DFT results

According to DFT (PBEsol), Ga3PtLa [I4mm] has a C33 of 151.1 GPa, a C44 of 44.03 GPa, a νH of 0.325, a polycrystalline longitudinal elastic wave velocity vl of 4.067 km/s, a shear sound speed (polycrystalline) of 2.071 km/s and a Debye temperature from elastic wave velocities of 256.1 K.

According to DFT (PBEsol), AgBa5 [P4/mmm] has a C33 of 16.59 GPa, a C44 of 8.11 GPa, a νH of 0.307, a polycrystalline longitudinal elastic wave velocity vl of 2.003 km/s, a shear sound speed (polycrystalline) of 1.056 km/s and a Debye temperature from elastic wave velocities of 96.22 K.

According to DFT (PBEsol), Au4Nb [I4/mmm] has a C33 of 213.0 GPa, a C44 of 56.61 GPa, a νH of 0.403, a polycrystalline longitudinal elastic wave velocity vl of 3.664 km/s, a shear sound speed (polycrystalline) of 1.479 km/s and a Debye temperature from elastic wave velocities of 193.9 K.

According to DFT (PBEsol), TaTi2ZrGe2 [P4mm] has a C33 of 312.7 GPa, a C44 of 87.29 GPa, a νH of 0.302, a polycrystalline longitudinal elastic wave velocity vl of 5.462 km/s, a shear sound speed (polycrystalline) of 2.911 km/s and a Debye temperature from elastic wave velocities of 379.1 K.

At the r2SCAN meta-GGA level, Rh4Mo [I4/mmm] shows a C33 of 440.7 GPa, a C44 of 177.3 GPa, a νH of 0.276, a polycrystalline longitudinal elastic wave velocity vl of 6.261 km/s, a shear sound speed (polycrystalline) of 3.482 km/s and a Debye temperature from elastic wave velocities of 478.2 K.

According to DFT (PBEsol), Hf4C2AsTe [P-6m2] has a C33 of 317.0 GPa, a C44 of 145.6 GPa, a νH of 0.227, a polycrystalline longitudinal elastic wave velocity vl of 5.158 km/s, a shear sound speed (polycrystalline) of 3.066 km/s and a Debye temperature from elastic wave velocities of 399.1 K.

At the HSE06 hybrid DFT level, Cu2WTi3 [P4/mmm] shows a C33 of 162.8 GPa, a C44 of 67.01 GPa and a νH of 0.355.

According to DFT (PBEsol), ordered SrMg0.8Zn0.2 [P4/mmm] has a C33 of 30.61 GPa, a C44 of 20.00 GPa, a νH of 0.235, a polycrystalline longitudinal elastic wave velocity vl of 3.689 km/s, a shear sound speed (polycrystalline) of 2.172 km/s and a Debye temperature from elastic wave velocities of 221.7 K.

At the DFT (PBEsol) level, K4CdBi2 [R-3m] shows a C33 of 28.14 GPa, a C44 of 2.57 GPa, a νH of 0.305, a polycrystalline longitudinal elastic wave velocity vl of 2.297 km/s, a shear sound speed (polycrystalline) of 1.216 km/s and a Debye temperature from elastic wave velocities of 113.1 K.

At the DFT (PBEsol) level, AlZn3Zr4 [P4/mmm] shows a C33 of 140.0 GPa, a C44 of 86.13 GPa, a νH of 0.326, a polycrystalline longitudinal elastic wave velocity vl of 5.016 km/s, a shear sound speed (polycrystalline) of 2.552 km/s and a Debye temperature from elastic wave velocities of 324.8 K.

At the DFT (PBEsol) level, In3RhIr2Mg3 [P-62m] shows a C33 of 153.0 GPa, a C44 of 40.95 GPa, a νH of 0.333, a polycrystalline longitudinal elastic wave velocity vl of 4.299 km/s, a shear sound speed (polycrystalline) of 2.154 km/s and a Debye temperature from elastic wave velocities of 277.1 K.

At the DFT (PBEsol) level, Ti4AuC2As [P-6m2] shows a C33 of 297.2 GPa, a C44 of 75.15 GPa, a νH of 0.372, a polycrystalline longitudinal elastic wave velocity vl of 5.629 km/s, a shear sound speed (polycrystalline) of 2.539 km/s and a Debye temperature from elastic wave velocities of 360.5 K.

At the HSE12 level, ordered Mg0.25Zn0.75Pd [P4/mmm] shows a C33 of 163.3 GPa, a C44 of 79.77 GPa and a νH of 0.308.

According to HSE06 hybrid DFT, AuV4C3 [P63/mmc] has a C33 of 414.1 GPa, a C44 of 78.33 GPa and a νH of 0.302.

According to DFT (PBEsol), Co2Cu2In3Sb3 [P3m1] has a C33 of 122.8 GPa, a C44 of 49.14 GPa, a νH of 0.326, a polycrystalline longitudinal elastic wave velocity vl of 4.103 km/s, a shear sound speed (polycrystalline) of 2.087 km/s and a Debye temperature from elastic wave velocities of 261.3 K.

According to DFT (PBEsol), Mo5WTiTa [P42/mmc] has a C33 of 445.0 GPa, a C44 of 86.82 GPa, a highest zone-center phonon frequency of the computed cell of 300.0 1/cm, a TaW2Mo5–TaTi2Mo5 mixing energy (P42/mmc endmembers as reference) of -32.60 meV atom⁻¹, a νH of 0.319 and a polycrystalline longitudinal elastic wave velocity vl of 5.780 km/s.

At the DFT (PBEsol) level, NbWMn4 [P-3m1] shows a C33 of 460.9 GPa, a C44 of 94.03 GPa, a νH of 0.346, a polycrystalline longitudinal elastic wave velocity vl of 6.219 km/s, a shear sound speed (polycrystalline) of 3.020 km/s and a Debye temperature from elastic wave velocities of 437.1 K.

At the DFT (PBEsol) level, CaIn2Ir4Sn4 [I-42m] shows a C33 of 242.5 GPa, a C44 of 80.35 GPa, a νH of 0.273, a polycrystalline longitudinal elastic wave velocity vl of 4.561 km/s, a shear sound speed (polycrystalline) of 2.550 km/s and a Debye temperature from elastic wave velocities of 305.3 K.

At the HSE06 hybrid DFT level, Sn2Ti3Zr3Si [P-62m] shows a C33 of 151.0 GPa, a C44 of 99.58 GPa and a νH of 0.253.

At the DFT (PBEsol) level, In3BN4 [P63mc] shows a C33 of 343.2 GPa, a C44 of 72.21 GPa and a νH of 0.302.

At the HSE06 hybrid DFT level, Ca2Pd3Ga [R-3m] shows a C33 of 167.4 GPa, a C44 of 21.75 GPa and a νH of 0.323.

At the DFT (PBEsol) level, Al3Ga2CuY3 [P-62m] shows a C33 of 151.6 GPa, a C44 of 89.26 GPa, a νH of 0.221, a polycrystalline longitudinal elastic wave velocity vl of 5.631 km/s, a shear sound speed (polycrystalline) of 3.369 km/s and a Debye temperature from elastic wave velocities of 413.9 K.

According to r2SCAN meta-GGA, MgCs2Br4 [I4/mmm] has a C33 of 32.98 GPa, a C44 of 3.56 GPa, a νH of 0.314, a polycrystalline longitudinal elastic wave velocity vl of 2.637 km/s, a shear sound speed (polycrystalline) of 1.373 km/s and a Debye temperature from elastic wave velocities of 137.2 K.

At the HSE06 hybrid DFT level, RhIr3Y2 [R-3m] shows a C33 of 340.7 GPa, a C44 of 80.41 GPa, a νH of 0.312, a polycrystalline longitudinal elastic wave velocity vl of 4.891 km/s, a shear sound speed (polycrystalline) of 2.559 km/s and a Debye temperature from elastic wave velocities of 327.7 K.